Simulation summary

With harmonic transition-state theory on RPBE//rev-vdW-DF2, we obtain for the reaction cyclo[SiSiSi]* → SiSiSi* on Ru(10-15) (remark: an adsorbate's atoms are at most weakly bonded to each other) a log10 of the rate constant of the forward reaction in s⁻¹ at 200 °C of 2.2, a log10 of the rate constant of the forward reaction in s⁻¹ at 300 °C of 4.1, a log10 of the rate constant of the forward reaction in s⁻¹ at 400 °C of 5.4 and a log10(k<sub>rev</sub>/s⁻¹) at 300 °C of -3.1.
Calculations on a dangling bond on a Si atom back-bonded to three Si, near the interface between SiO<sub>2</sub> and Si-strained Si<sub>0.75</sub>Ge<sub>0.25</sub>(001) (0.8 Å into the Si0.75Ge0.25 from interface 2, total charge 0, reaction: Si-H → H in one of that atom's back bonds) with r2SCAN + harmonic transition-state theory (remark: one path at one site in one model; only H's modes are counted; no tunnelling; the same calculation in HSE06 missed its lab check) yield a forward kinetic isotope effect, k<sub>H</sub>/k<sub>D</sub>, at 125 °C of 1.8, a forward kinetic isotope effect, k<sub>H</sub>/k<sub>D</sub>, at 400 °C of 1.6, a H/D KIE for the reverse step at 125 °C of 1.5 and a H/D KIE for the reverse step at 400 °C of 1.4.
With r2SCAN+rVV10, we obtain for the reaction HfCl4 → HfCl3* + Cl* (dissociative adsorption) on pristine amorphous HfO<sub>2</sub> (computational cell spanning 1.19 nm^2) (remark: one patch of a glass that a learned potential made) an equilibrium length of the product's newly created Hf-O bond of 2.12 Å and an equilibrium length of the product's newly created Cl-Hf bond of 2.57 Å.
Calculations on an O atom (bonded to 1 In and 2 Ga; 3.06 Å from the defect) at an O vacancy holding one H (charge +1; as H on metal; the missing O was bonded to 2 In and 1 Zn; nearest metals In at 2.0 Å, Zn at 2.1 Å, In at 2.1 Å, Ga at 3.5 Å and In at 3.5 Å) in amorphous mixed oxide of indium, gallium and zinc in the atomic proportions 4:2:3 with HSE06 on r2SCAN geometries (remark: such values missed their lab check; a learned potential made the glass) yield a ¹⁷O quadrupolar coupling constant C_Q of 5.74 MHz.
Calculations on the gas-phase reaction MgCl(SMe) → MgCl + SMe with ωB97M(2)//PBE0-D3(BJ) (remark: not checked against measurements) yield a bond dissociation enthalpy (BDE) at 298 K of 295.7 kJ/mol.
With r2SCAN with half a core hole, we obtain for an O atom (neighbours Ga at 1.80 Å (which has 4 O), Ga at 1.96 Å (6 O), In at 2.09 Å (5 O)) in amorphous mixed oxide of indium, gallium and zinc in the atomic proportions 1:1:2 (undefected host, quenched structure no. 2, broadening width 1 eV, energies corrected to reproduce the experimental peak in ZnO) (remark: such values missed their lab check; a learned potential made the glass) a rising-edge energy at 0.25 Mb in the O K-edge absorption spectrum of 532.04 eV, an O K-edge absorption centroid position in the 528–548 eV window of 539.34 eV, an oxygen K-edge absorption peak energy (1st of 4 peaks) of 535.8 eV, an E<sub>peak</sub> (O K-edge XAS, 2nd of 4 peaks) of 537.7 eV, a position of the 3rd of 4 oxygen K-edge X-ray absorption peaks of 540.2 eV and an energy position of peak 4 of 4 in the O K-edge X-ray absorption near-edge structure of 545.9 eV.
With one-shot HSE06 on r2SCAN+rVV10 orbitals and geometries, we obtain for a cubic MgO (100) slab model (rock salt, Fm-3m, 4 cation layers, no substrate) (no adsorbates) (remark: not checked against measurements) a γ<sub>surf</sub> (mean of both faces) of 0.98 J/m2 and an energy relative to the bulk rock salt (Fm-3m) phase of 268.0 meV per cation.
With r2SCAN+rVV10, we obtain for the band of the symmetric N-H stretch of NH2 bonded to Si (one mode per cell) at the reacting site after the step N-H* + SiMe3(NMe2) → N-SiMe3* + HNMe2 on Si(100)-2×1 saturated with one NH<sub>2</sub> and one H per dimer (NH<sub>2</sub> groups aligned on one side of the row) (slab model with a cell area of 1.2 nm²) (remark: the product may have lower forms) a harmonic frequency of 3462 cm-1, a Morse-corrected vibrational frequency of 3303 cm-1 and an ω<sub>harm</sub> (D in place of H) of 2503 cm-1.
Calculations on substitutional Ti on the W site at the 1/2⟨111⟩ screw dislocation in W (tungsten) (Im-3m, cubic) (Burgers vector b = 1/2⟨111⟩, ξ = ⟨111⟩, linear defect density of 1 per 8.2 Å) with PBEsol yield a shortest interatomic distance to Ti at the core of 2.67 Å, a Löwdin charge on Ti at the dislocation core of 0.30 e, a distance of the lowest-energy site from the dislocation core centre of 3.0 Å and an excess Voronoi volume of the lowest-energy site, evaluated in the undecorated dislocation core of 1.4 %.
Calculations on gaseous Ru(C4H6)(CO)⁻ (doublet, anion of: (butadiene)(carbonyl)ruthenium) with ωB97X-D3(BJ) yield a shortest distance from the central ruthenium atom to a ligand carbon atom of 1.828 Å, a center-to-ligand d<sub>max</sub>(Ru–C) of 2.178 Å and a C-Ru-C4H6 angle of 136 degrees.
With PW6B95-D3(BJ)//ωB97X-D3(BJ), we obtain for the reactant complex of the gas-phase protolysis MoH2Cp2 + HCOOH → MoH2(HCOO)Cp + CpH (spin multiplicity 1) (remark: not checked against measurements) a relative enthalpy at 298 K (vs. separated reactants) of -37.3 kJ/mol.
With PBE0-D3(BJ)//ωB97X-D3(BJ), we obtain for gaseous Mo(O)Et⁻ (triplet, anion of: ethyloxomolybdenum) (remark: a ground state's spin is unsure) a ΔE<sub>elec</sub> (quintet − triplet) of -0.13 eV.
With PBEsol ΔSCF on r2SCAN+rVV10 geometries, we obtain for an F atom (bonded to Si; accepting an H bond from O; one of 2 alike) of intact adsorbed SiF2 on hydroxylated α-Al<sub>2</sub>O<sub>3</sub>(0001) slab carrying 15.3 bridging OH groups per square nanometer of surface (surface concentration Γ = 0.73 nm⁻²) (remark: not checked against measurements) a F 1s binding energy minus that of F bonded to Si in gaseous SiF<sub>2</sub> of -3.26 eV.
Calculations on Al-site Cr in AlN (aluminum nitride) (dopant-favourable growth limit, (Δμ_Cr, Δμ_Al) = (-0.72, -2.23) eV with respect to the elements) with r2SCAN with HSE06 band edges (remark: an unsure finite-size correction; not checked against measurements) yield a charge-state +3 formation energy (E<sub>F</sub> at the VB maximum) of -1.91 eV.
With HSE06 on r2SCAN+rVV10 geometries, we obtain for a free-standing (110) slab of monoclinic (P21/c) ZrO<sub>2</sub> with 4 cation layers (no adsorbates) (remark: not checked against measurements) a γ<sub>surf</sub> (mean of both faces) of 1.31 J/m2, a ΔE<sub>tot</sub> w.r.t. the bulk P21/c phase of 786.0 meV per cation and an absolute value of the vacuum-level discontinuity across the film of 0.00 eV.
Calculations on a single N atom on pristine freestanding graphene (saddle-point configuration for penetration) with r2SCAN+rVV10 (remark: bonds of the sheet break open) yield a harmonic wavenumber ν̃ of the highest-frequency guest mode (rigid membrane) of 1698 cm-1, a frozen-sheet ν̃_harm of the 2nd highest guest mode of 199 cm-1 and a harmonic wavenumber of the guest with the sheet held still (3rd highest mode, negative if imaginary) of -254 cm-1.
With r2SCAN, we obtain for monoclinic (P21/c) Hf0.5Zr0.5O2 (clamped to the polar phase's (011) plane at +1% biaxial strain, in its own lowest orientation, one quasi-random Hf16Zr16O64 cell) (remark: not checked against measurements) a smallest pseudocubic lattice constant of 5.020 Å, an intermediate pseudocubic lattice parameter of 5.243 Å and a largest pseudocubic lattice parameter of 5.319 Å.
With r2SCAN+rVV10//rev-vdW-DF2, we obtain for the reaction cyclo[CH2CH2CH2CH2CH2CH2]* → cyclo[CH2CH2CH2CH2CH2CH]* + H* on Mo(321) (remark: not checked against measurements) a Δ<sub>r</sub>E for separately adsorbed species of -0.92 eV.
With PBEsol, we obtain for the jump of one host Si atom into a neighboring Si vacancy in Ta2Si (I4/mcm) (2.53 Å jump with fractional vector 0, 0, 0.5) (remark: not checked against measurements) a migration energy E<sub>m</sub> of 1.38 eV.
Calculations on tetragonal (P42/nmc) HfO2 with La on 6.25% of the cation sites, compensating vacancies on 1.56% of the O sites and uncompensated vacancies on 3.12% of the O sites (stress-free, one quasi-random Hf30La2O61 cell) with PBEsol (remark: not checked against measurements; the tetragonal cell is distorted, and is tetragonal only on average) yield an orientationally averaged ε<sub>∞</sub> of 5.54.
Calculations on acetone adsorbed on α-cristobalite SiO2(101) with 2.4 OSiMe3 and 2.4 OH per nm² (coverage 0.61 per nm², reacted: C4H9O (with CH3 from the surface, on Si)) with HSE06-D3//r2SCAN+rVV10 (remark: not checked against measurements; one of several forms of this termination; other products may be lower) yield a reaction energy for chemisorption from the gas, with reaction at the surface (negative = exothermic) of -1.72 eV.
With transition-state theory on ωB97M-V//PBE0-D3(BJ), we obtain for the gas-phase reaction Zr(NHMe)(NMe2)3 → ZrH(NMe2)3 + HN=CH2 (remark: not checked against measurements; the saddle lies below the separated products) a log10 of the HPL rate constant k∞ in s⁻¹ at 200 °C of -6.7, a log10 of the HPL rate constant k∞ in s⁻¹ at 300 °C of -3.3 and a log10 of the HPL rate constant k∞ in s⁻¹ at 400 °C of -0.9.
Calculations on the gas-phase dissociation Rh(acac)2⁺ → Rh(acac)⁺ + acac (acac: acetylacetonato) with ωB97M-V//ωB97X-D3(BJ) (remark: not checked against measurements; a ground state's spin is unsure) yield an E<sub>diss</sub> at 0 K of 3.40 eV.
Calculations on Hf on Mo's site in free-standing monolayer 2H-MoS2 with r2SCAN+rVV10 with spin–orbit coupling (remark: such values missed their lab check) yield a (2-/-) CTL above the VBM of 1.66 eV, a (2-/-) CTL below the CBM of 0.07 eV and a (-1/-2) charge transition level relative to the vacuum level of -4.47 eV.
With rev-vdW-DF2//r2SCAN+rVV10, we obtain for the reaction [C2F3O2]* + Ru(tmm)(CO)3 → [C2F3O2]Ru(tmm)(CO)2* + CO (Ru(tmm)(CO)3 = tricarbonyl(trimethylenemethane)ruthenium) at a full inhibitor layer of CF3COOH (bound by CF3COOH + NH2* → C2O2F3* + NH3; 3.4 per nm²), less one molecule per cell, on non-crystalline Si<sub>3</sub>N<sub>4</sub> with 4.3 surface NH<sub>2</sub> and 4.3 surface NH per square nanometer (1.16 nm² periodic slab model) (remark: not checked against measurements; an unconfirmed saddle; its edge-sharing tetrahedra may be unusually reactive; one patch of a glass that a learned potential made; the slab has a lower form) an E<sub>TS</sub> relative to the separated reactants of 1.26 eV and a ΔE‡ (from the adsorbed state) of 1.86 eV.
With r2SCAN+rVV10, we obtain for the HfS<sub>2</sub>(1L)/Ga<sub>2</sub>S<sub>3</sub>(1L) stack (polar Ga<sub>2</sub>S<sub>3</sub>, α-In<sub>2</sub>Se<sub>3</sub> prototype) (1x1 on 1x1, misfit strain in the polar layer, its P away from HfS<sub>2</sub>, 6-coordinate side at the interface) (remark: not checked against measurements) an interlayer binding energy of 17.11 meV/Å^2, a perpendicular distance between facing atomic planes of neighbouring layers of 3.050 Å, a voltage of the top-side vacuum with respect to the bottom-side vacuum of -1.544 V and an interlayer electron transfer (polar layer → HfS<sub>2</sub>) of -0.78 ×10¹² cm⁻².
Calculations on an O atom (neighbours Zn at 1.96 Å (which has 3 O), Zn at 1.99 Å (4 O), Zn at 2.03 Å (4 O), Zn at 2.28 Å (5 O); 6.05 Å from the defect) at an O vacancy holding one H (charge 0; as H on metal; the missing O was bonded to 1 In and 2 Zn; nearest metals Zn at 1.8 Å, In at 2.2 Å, Zn at 2.5 Å, Zn at 2.8 Å and Zn at 3.0 Å) in amorphous mixed oxide of indium, gallium and zinc in the atomic proportions 1:3:6 with r2SCAN (remark: a learned potential made the glass; it may ionize in a larger cell; this form is never the stable one in HSE06) yield a l = 0 component of the spin population in the atom's PAW augmentation sphere of 0.005 electrons and a n<sub>p</sub>↑ − n<sub>p</sub>↓ within the atomic PAW sphere of 0.031 electrons.
With HISS, we obtain for an H2O impurity (one molecule, intact or as two OH) in amorphous 2:1:1 In-Ga-Zn oxide (at a site beside a void where it rests at charge 0 as two hydroxyls, with O bonded to Ga at 1.86 Å, Zn at 1.95 Å, and O bonded to Ga at 2.03 Å, Zn at 2.05 Å, In at 2.21 Å, Fermi level at the conduction band minimum, against water vapour) (remark: a learned potential made the glass; not checked against measurements, and a related check on crystals missed; without dispersion; one site in one model) an E^f (q = 0) of -0.65 eV.
With transition-state theory on r2SCAN+rVV10, we obtain for the reaction CF3C2H4SH → C3H4F3S* + H* (by C-H scission) on bare (111) face of copper (0.88 nm² supercell, gas pressure 10 Pa) (remark: this method missed its lab check on sticking probabilities; with estimated vibrations) a log10 of the frequency factor for reaction of the adsorbed molecule in s⁻¹ at 250 °C of 13.0 and a lg(k/s⁻¹) for the reaction starting from the adsorbed state, 250 °C of 0.8.
With r2SCAN, we obtain for an In atom (bonded to 6 O; 3.64 Å from the defect) at an O vacancy (charge 0; the missing O was bonded to 3 In; nearest metals In at 1.7 Å, In at 2.1 Å, In at 2.1 Å, In at 3.1 Å and In at 3.6 Å) in amorphous In-Ga-Zn oxide (In:Ga:Zn = 10:1:1) (remark: such values missed their lab check, which had only other elements; a learned potential made the glass) a ¹¹⁵In nuclear quadrupole coupling constant (C_Q) of -124 MHz and an asymmetry η<sub>Q</sub> of the quadrupole coupling tensor of 0.55.
Calculations on the gas-phase ion-pair formation e⁻ + SiH2BrI → SiH2I⁺ + Br⁻ + e⁻ with PBE0-D3(BJ)//ωB97X-D3(BJ) (remark: not checked against measurements) yield a thermodynamic threshold (T = 0 K) of 8.27 eV.
With ωB97M-V/C-PCM//B3LYP-D4, we obtain for the aqueous cleavage of the Si-O bond of Si(OCH3)2(CH2OC(O)(CH2CH2CH3))-OCH3 by OH⁻ (3 further explicit waters, etchant at 1 mol/L, associative path) (remark: this method missed its lab check) a Gibbs free energy of activation ΔG‡ at 25 °C for the greatest climb from the reactants or any previously reached minimum of 60.8 kJ/mol and a log10 of the per-bond transition state theory rate in s⁻¹ at 25 °C in 1 M etchant of 2.1.